Simulation summary

NbAlO4 (space group Cmmm), ε_biax = +1% in the (001) plane
functional: PBE
first-shell Nb bond distance (max.): 2.000 Å
strain along the (001) plane normal: -0.491 %

Nb2TiHfN4 (space group Pmm2), ε_biax = -1.5% in the (001) plane
functional: PBEsol
first-shell Nb bond distance (max.): 2.262 Å
strain along the (001) plane normal: 1.232 %

TiNbAl6 (space group Cmmm), -1% uniaxial strain along [100]
functional: PBE
first-shell Nb bond distance (max.): 2.893 Å
mean lateral strain ε_lat: 0.113 %

NbPb2ScO6 (space group Pmm2)
functional: PBE
first-shell Nb bond distance (max.): 2.038 Å